HSE06 (partly with r²SCAN force constants) + T-matrix and Boltzmann transport predicts that Cu on In's site in zinc-blende InP [F-43m] (charge -2, no free-carrier scattering, 1e20 defects/cm³) (remark: the same calculation in r2SCAN missed its lab check on dopants that give free carriers; the defect's scattering is probably a little low; the change in the bonds probably reaches beyond the atoms calculated) has a defect contribution to the mean phonon scattering rate at 0.5 THz of 0.019 ns⁻¹, a defect contribution to the mean phonon scattering rate at 1 THz of 0.41 ns⁻¹, a defect contribution to the mean phonon scattering rate at 1.5 THz of 3.1 ns⁻¹, a defect contribution to the mean phonon scattering rate at 2 THz of 21 ns⁻¹ and a defect contribution to the mean phonon scattering rate at 3 THz of 16 ns⁻¹.
harmonic transition-state theory on RPBE//rev-vdW-DF2 predicts that the reaction Al(N(CH3)2)2(Cp)* → Al(N(CH3)2)2* + (Cp)* on Al-terminated γ-TiAl(110) has a log10(kf/s⁻¹) at 200 °C of 11.1, a log10(kf/s⁻¹) at 300 °C of 11.4, a log10(kf/s⁻¹) at 400 °C of 11.6, a common logarithm of the rate constant of the back reaction in s⁻¹ per site, at 300 °C and unit coverages of 4.2 and a log10 of the reactive uptake coefficient per gas-surface collision at T = 300 °C of -3.5.
r²SCAN+rVV10//rev-vdW-DF2 predicts that the dissociation of adsorbed BN into adsorbed B and N on Si-terminated tetragonal MoSi₂(112) (remark: the same calculation in rev-vdW-DF2 missed its lab check; the surface itself rearranges) has a reaction barrier measured from the adsorbed reactant of 1.51 eV.
HSE06 ΔSCF on r²SCAN geometries predicts that Mo on Al's site in alpha-Al2O3 [R-3c] (charge +3, atom: O with 1 Mo at 1.83 Å and 3 Al at 1.94 to 2.15 Å, 1.8 Å from the defect) (remark: such values missed their lab check) has an O 1s core-level binding energy shift from the defect-free crystal of 2.33 eV.
transition-state theory on rev-vdW-DF2//r²SCAN+rVV10 gives the reaction Ru(C6H6)(chd) → C12H13Ru* + H* (by C-H scission; Ru(C6H6)(chd) = (benzene)(1,3-cyclohexadiene)ruthenium) at a full inhibitor layer of aniline (bound by aniline → C6H6N* + ½ H2; 1.9 per nm²) on Ru(0001) (clean surface) (1.57 nm² surface unit cell, gas-phase pressure of 10 Pa) (remark: not checked against measurements; a spectator ligand has slipped on or left its metal; an unconfirmed saddle; assumes that the H is carried off; the top may be a constrained point on the way into the layer; with estimated vibrations) a log10 of net reaction events per site per second at 150 °C, disregarding competing reactions of -1.1, a log10 of net reaction events per site per second at 250 °C, disregarding competing reactions of -1.1 and a log10 of net reaction events per site per second at 350 °C, disregarding competing reactions of -1.1.
optB88-vdW//r²SCAN+rVV10 gives the reaction O-H* + MoO2Cl2 → O-MoO2Cl* + HCl on TiN(111) terminated by a full O overlayer where the next N plane would sit, with one H per three O (supercell area of 0.93 nm²) (remark: not checked against measurements) a ΔEr for forming the adsorbed products from the non-interacting reactants of -0.87 eV, a ΔE_rxn (separated reactants → separated products) of -0.36 eV and a desorption energy E_des of the gas-phase product of 0.51 eV.
r²SCAN+rVV10 gives the reaction Al-O + NH3 → Al-NH2 + H-O of one molecule with one Al-O bond in amorphous HfAl2O5 (at one 1.79 Å bond picked as typical, with the attacked Al bonded to 4 O, and the leaving O to 1 Al and 2 Hf at angles of 120° and 128° to the bond) (remark: barely checked against measurements; a learned potential made the glass; other bonds change too; probably about 0.2 eV too low, to judge by coupled cluster on molecules; the search is unsure in glasses with a metal; includes the molecule's move from another atom, where it may react more easily; the attacked bond doesn't fully break; a higher saddle may lie on the way) an energy barrier relative to the most stable pre-reaction complex at the bond of 2.58 eV.
ωB97M-V//ωB97X-D3(BJ) predicts that the gas-phase dissociative ionization e⁻ + Zr(SiMe3)Cl3 → ZrCl3 + SiMe3⁺ + 2 e⁻ (remark: not checked against measurements) has a thermodynamic threshold energy at 0 K of 8.48 eV.